First-principles data

NiAs-type BaO (#194); r2SCAN meta-GGA; clamped-ion permittivity ε∞ computed with the r2SCAN functional: 4.18 [experiment: BaO (Fm-3m): electronic permittivity 4 (square of refractive index)]
ThBa2O4 (#55); r2SCAN meta-GGA; clamped-ion permittivity ε∞ computed with the r2SCAN functional: 3.88
Ba5Sc6O14 (Cmc21); r2SCAN meta-GGA; clamped-ion permittivity ε∞ computed with the r2SCAN functional: 3.43
TaAsO4 (#52); r2SCAN meta-GGA; clamped-ion permittivity ε∞ computed with the r2SCAN functional: 4.92
SnAg2BaS4 (#23); r2SCAN meta-GGA; clamped-ion permittivity ε∞ computed with the r2SCAN functional: 5.96
tetragonal VLaO4 (#141); r2SCAN meta-GGA; clamped-ion permittivity ε∞ computed with the r2SCAN functional: 3.91
TiSc2O5 (#63); r2SCAN meta-GGA; clamped-ion permittivity ε∞ computed with the r2SCAN functional: 4.44
GaInAg2Te4 (#82); r2SCAN meta-GGA; clamped-ion permittivity ε∞ computed with the r2SCAN functional: 9.84
RbSb2Se4 (#2); r2SCAN meta-GGA; clamped-ion permittivity ε∞ computed with the r2SCAN functional: 9.31
Cu2BaTe2 (#62); r2SCAN meta-GGA; clamped-ion permittivity ε∞ computed with the r2SCAN functional: 10.45
Ag3AsSe3 (#161); r2SCAN meta-GGA; clamped-ion permittivity ε∞ computed with the r2SCAN functional: 9.62
La2ZrSe5 (Pnma); r2SCAN meta-GGA; clamped-ion permittivity ε∞ computed with the r2SCAN functional: 9.59
beta-GaSe (#194); r2SCAN meta-GGA; clamped-ion permittivity ε∞ computed with the r2SCAN functional: 7.09 [experiment: electronic permittivity 5.76 (hexagonal, along c)]
NbAgO3 (#12); r2SCAN meta-GGA; clamped-ion permittivity ε∞ computed with the r2SCAN functional: 4.99
GaCdAgTe3 (#8); r2SCAN meta-GGA; clamped-ion permittivity ε∞ computed with the r2SCAN functional: 9.68
Ta6BaO16 (#38); r2SCAN meta-GGA; clamped-ion permittivity ε∞ computed with the r2SCAN functional: 5.04
NdCsS2 (#194); r2SCAN meta-GGA; clamped-ion permittivity ε∞ computed with the r2SCAN functional: 4.68
Mg3CdS4 (I-42m); r2SCAN meta-GGA; clamped-ion permittivity ε∞ computed with the r2SCAN functional: 4.12
GeAs2Se4 (#166); r2SCAN meta-GGA; clamped-ion permittivity ε∞ computed with the r2SCAN functional: 31.75
CuC2H4SI (#85); r2SCAN meta-GGA; clamped-ion permittivity ε∞ computed with the r2SCAN functional: 3.89
In4As3P (#25); r2SCAN meta-GGA; clamped-ion permittivity ε∞ computed with the r2SCAN functional: 12.07
RbKO (R-3m); r2SCAN meta-GGA; clamped-ion permittivity ε∞ computed with the r2SCAN functional: 3.09
Pb2Rb2Ge2O7 (#164); r2SCAN meta-GGA; clamped-ion permittivity ε∞ computed with the r2SCAN functional: 3.52
chalcopyrite AlCuS2; r2SCAN meta-GGA; clamped-ion permittivity ε∞ computed with the r2SCAN functional: 5.98
MgGeP2 (I-42d); r2SCAN meta-GGA; clamped-ion permittivity ε∞ computed with the r2SCAN functional: 8.38
CuNdSrS3 (#62); r2SCAN meta-GGA; clamped-ion permittivity ε∞ computed with the r2SCAN functional: 6.12
Zn5TeS4 (I-4m2); r2SCAN meta-GGA; clamped-ion permittivity ε∞ computed with the r2SCAN functional: 5.98
chalcopyrite ZnGeSb2 (I-42d); r2SCAN meta-GGA; clamped-ion permittivity ε∞ computed with the r2SCAN functional: 19.20
δ-Y2S3; r2SCAN meta-GGA; clamped-ion permittivity ε∞ computed with the r2SCAN functional: 5.95
SnCdP2 chalcopyrite; r2SCAN meta-GGA; clamped-ion permittivity ε∞ computed with the r2SCAN functional: 10.70 [experiment: electronic permittivity 10 (chalcopyrite)]
Mg2GeS4 (Pnma); r2SCAN meta-GGA; clamped-ion permittivity ε∞ computed with the r2SCAN functional: 4.92
NbLi7O6 (#1); r2SCAN meta-GGA; clamped-ion permittivity ε∞ computed with the r2SCAN functional: 3.41